Calculated properties

[r2SCAN] Mo2Tl3KO8 (P-3m1, no. 164): energy above hull = 0.0 meV/atom, cohesive energy = 4.76 eV/atom, density = 5.98 g/cm³, formation energy with spin-orbit coupling = -1.789 eV/atom